Simulation summary

1. monoclinic zirconium dioxide in P21/c, #14, Nb–vacancy complex (NbZr–VO), q = 0, S = 1/2, 4-fold coordinated O site with a mean Zr–O distance of 2.21 Å, approximate C1 symmetry: r2SCAN on HSE06 geometries total spin population on the Nb atoms 0.74 electrons, total spin population on the O atoms 0.19 electrons, total spin population on the Zr atoms 0.07 electrons